Formula, Symmetry, Theory, Remark, Mixing enthalpy with respect to Cmmm V5Ni and Cmmm Ta5Ni [meV/atom]
NiVTa4, Amm2, r2SCAN-L, doubtful: it includes the strain energy of another functional's geometry, 2.441